First-principles data

ωB97X-D3(BJ) predicts that Ru(CO)4 + HF → RuHF(CO)4 (gas phase, oxidative addition) has a Hirshfeld charge on the Ru in the first reactant of 0.13 e, a F-H distance (reacting bond in the second reactant) of 0.93 Å, a F-H Mayer bond order (reacting bond in the second reactant) of 0.97 and a Hirshfeld charge on the F in the second reactant of -0.22 e.